DFT results

Calculations on tetragonal V2MoPd(1 1 0) (P4/mmm) (t_film = 6.5 Å) with vdW-DF3-opt2 yield a density of states within about 0.2 eV of the Fermi energy of 1.053 states/eV per atom.